Sc2SiSe (space group Cmcm) by DFT (r2SCAN) -> density ρ 4.26 g cm⁻³, energy relative to competing phases 4 meV per atom, cohesion energy 5.18 eV per atom, total DOS at the Fermi energy 0.45 per eV per atom